Simulation summary

Ni3PdSi4 (P21/m)
functional: r²SCAN
ρ: 6.48 g/cm3
energy above the convex hull of competing phases: 30 meV per atom
atomisation energy per atom: 5.04 eV per atom
N(E_F): 0.28 per eV per atom

calcium-ferrite-type CaCo2O4
functional: r²SCAN
ρ: 5.66 g/cm3
energy above the convex hull of competing phases: 34 meV per atom
atomisation energy per atom: 5.18 eV per atom

CuRuO4 (Pnc2)
functional: r²SCAN+rVV10
ρ: 6.40 g/cm3
energy above the convex hull of competing phases: 30 meV per atom
atomisation energy per atom: 4.60 eV per atom
N(E_F): 0.17 per eV per atom

Fe2O8P2Ra (P21/c)
functional: r²SCAN+U
ρ: 4.91 g/cm3
energy above the convex hull of competing phases: 39 meV per atom

ordered InSb0.75As0.25 (P-43m)
functional: r²SCAN+rVV10
ρ: 5.66 g/cm3
energy above the convex hull of competing phases: 15 meV per atom
atomisation energy per atom: 2.98 eV per atom

Au7Sb (Fm-3m)
functional: r²SCAN
ρ: 16.84 g/cm3
energy above the convex hull of competing phases: 90 meV per atom
atomisation energy per atom: 3.20 eV per atom
N(E_F): 0.29 per eV per atom

InNb3O9 (Cc)
functional: r²SCAN
ρ: 5.57 g/cm3
energy above the convex hull of competing phases: 33 meV per atom
atomisation energy per atom: 6.32 eV per atom

Sc2NiP (Amm2)
functional: r²SCAN
ρ: 4.47 g/cm3
energy above the convex hull of competing phases: -15 meV per atom
atomisation energy per atom: 5.12 eV per atom
N(E_F): 0.48 per eV per atom

GeInSe3 (R-3)
functional: r²SCAN
ρ: 5.26 g/cm3
energy above the convex hull of competing phases: -32 meV per atom
atomisation energy per atom: 3.29 eV per atom

Co2Ge4Ho3 (C2/m)
functional: r²SCAN
ρ: 9.05 g/cm3
energy above the convex hull of competing phases: 8 meV per atom
N(E_F): 0.46 per eV per atom

BiS3Sm (Pnma)
functional: r²SCAN+rVV10
ρ: 6.32 g/cm3
energy above the convex hull of competing phases: 8 meV per atom

CaSi16Y15 (Cmm2)
functional: r²SCAN
ρ: 4.34 g/cm3
energy above the convex hull of competing phases: 6 meV per atom
atomisation energy per atom: 5.21 eV per atom
N(E_F): 0.48 per eV per atom

Ti8C2N3 (C2/m)
functional: r²SCAN
ρ: 4.84 g/cm3
energy above the convex hull of competing phases: 30 meV per atom
atomisation energy per atom: 6.48 eV per atom
N(E_F): 0.51 per eV per atom

NbSiO4 (Pnma)
functional: r²SCAN
ρ: 4.43 g/cm3
energy above the convex hull of competing phases: 82 meV per atom
atomisation energy per atom: 6.57 eV per atom

CuNiO4Pd (Imma)
functional: r²SCAN+U
ρ: 6.46 g/cm3
energy above the convex hull of competing phases: 25 meV per atom

Li4MgSi (P6/mmm)
functional: r²SCAN
ρ: 1.38 g/cm3
energy above the convex hull of competing phases: 31 meV per atom
atomisation energy per atom: 2.31 eV per atom
N(E_F): 0.16 per eV per atom

AsMnS3 (C2/m)
functional: r²SCAN+rVV10
ρ: 3.50 g/cm3
energy above the convex hull of competing phases: 90 meV per atom
atomisation energy per atom: 3.61 eV per atom

tetragonal N3Nb4
functional: GGA-PBEsol
ρ: 8.41 g/cm3
energy above the convex hull of competing phases: 48 meV per atom
N(E_F): 0.40 per eV per atom
observed: NbN0.75 (alloy, tetragonal, I4/mmm): density = 8.32 g/cm³ (300 K, 42.9 at.% N)

Cu3Mg2Zn (P-3m1)
functional: r²SCAN+rVV10
ρ: 6.08 g/cm3
energy above the convex hull of competing phases: 102 meV per atom
atomisation energy per atom: 3.01 eV per atom
N(E_F): 0.27 per eV per atom

N3Na3Tc (P21/c)
functional: r²SCAN
ρ: 3.34 g/cm3
energy above the convex hull of competing phases: -35 meV per atom
atomisation energy per atom: 3.80 eV per atom

Zn5TeS4 (I-4m2)
functional: r²SCAN+rVV10
ρ: 4.62 g/cm3
energy above the convex hull of competing phases: 40 meV per atom
atomisation energy per atom: 3.17 eV per atom

Nb6RbS8 (P-3)
functional: r²SCAN
ρ: 5.34 g/cm3
energy above the convex hull of competing phases: -67 meV per atom
atomisation energy per atom: 5.54 eV per atom
N(E_F): 0.14 per eV per atom

LaNbO6Te (P-1)
functional: r²SCAN
ρ: 5.78 g/cm3
energy above the convex hull of competing phases: -12 meV per atom
atomisation energy per atom: 5.95 eV per atom

Al2GaP3 (Cc)
functional: r²SCAN+rVV10
ρ: 2.95 g/cm3
energy above the convex hull of competing phases: 3 meV per atom
atomisation energy per atom: 4.19 eV per atom

CoNi2AlSi5 (C2/c)
functional: r²SCAN
ρ: 4.87 g/cm3
energy above the convex hull of competing phases: 15 meV per atom
atomisation energy per atom: 5.00 eV per atom
N(E_F): 0.20 per eV per atom

Ag2ZnSnTe4 (I-4)
functional: r²SCAN
ρ: 5.87 g/cm3
energy above the convex hull of competing phases: -11 meV per atom
atomisation energy per atom: 2.72 eV per atom

InPt (C2/m)
functional: r²SCAN
ρ: 13.65 g/cm3
energy above the convex hull of competing phases: 54 meV per atom
atomisation energy per atom: 4.61 eV per atom
N(E_F): 0.33 per eV per atom

La32N31Si (Pm-3m)
functional: r²SCAN
ρ: 6.72 g/cm3
energy above the convex hull of competing phases: 59 meV per atom
atomisation energy per atom: 5.81 eV per atom
N(E_F): 0.17 per eV per atom

luzonite AsCu3S4
functional: r²SCAN
ρ: 4.51 g/cm3
energy above the convex hull of competing phases: 22 meV per atom
atomisation energy per atom: 3.58 eV per atom
observed: density = 4.38 g/cm³ (luzonite)

B4DyIr6 (Pmmm)
functional: r²SCAN
ρ: 14.45 g/cm3
energy above the convex hull of competing phases: 170 meV per atom
N(E_F): 0.25 per eV per atom

AgAsSe (Pnma)
functional: r²SCAN+rVV10
ρ: 5.78 g/cm3
energy above the convex hull of competing phases: 48 meV per atom
atomisation energy per atom: 3.04 eV per atom
N(E_F): 0.08 per eV per atom

Li7TaO6 (R3)
functional: r²SCAN
ρ: 4.21 g/cm3
energy above the convex hull of competing phases: 36 meV per atom
atomisation energy per atom: 4.94 eV per atom